Calculations on HfZrTiNi3PdAs4 in Pm, No. 6 with r2SCAN meta-GGA yield a Ni 3d orbital occupancy per atom of 8.9, a centroid of the occupied Ni 3d PDOS (E_F = 0) of -2.22 eV, a Pd 4d orbital occupancy per atom of 9.1, a centroid of the occupied Pd 4d PDOS (E_F = 0) of -3.96 eV, an As 4s orbital occupancy per atom of 1.6 and a centroid of the occupied As 4s PDOS (E_F = 0) of -12.23 eV.
With r²SCAN+rVV10 shifted to the HSE06 gap, we obtain for C12H10Br2N2Zn in P-1, No. 2 a theoretical onset energy in excess of the band gap E_g of 0.13 eV, a direct absorption edge (α = 10 μm⁻¹) of 3.05 eV, a linear absorption coefficient (direct transitions, 589 nm) of 0.00 per μm and an ideal solar cell efficiency for a 0.5 μm thick absorber with direct absorption only of 4.6 %.
Calculations on V8Al7 in P42/mnm with r2SCAN meta-GGA yield an E_f of -0.23 eV atom⁻¹.
With r²SCAN+rVV10 shifted to the HSE06 gap, we obtain for Li2Ba2SbP in P-6m2 a refractive index in the long-wavelength limit of 2.84, an ε_∞ of 8.05, a refractive index at 589 nm of 3.80, a Δn(λ → ∞) of 0.175, a birefringence at a wavelength of 589 nm of 0.280 and a direct absorption edge (α = 1 μm⁻¹) of 1.59 eV.